tetragonal Hf₃Ge₂(100) slab (P4/mbm, #127), t_film = 7.1 Å by MS2 => D(E) averaged from about 0.2 eV below to about 0.2 eV above E_F 1.035 states/eV per atom
monoclinic ordered WSe₀.₅Te₁.₅ (Pm, #6) by rev-vdW-DF2 => ΔE_f -0.13 eV per atom
RbBa2PCl2 (P-6m2), (11-20) surface, 8.9 Å film by PET-OMAD-S (machine-learned potential) => surface energy σ 0.38 J/m2
trigonal ordered GaSe₀.₅S₀.₅ (P3m1, #156), two-dimensional (2D) nanosheet, 2-layer stack by LDA => IP 5.55 eV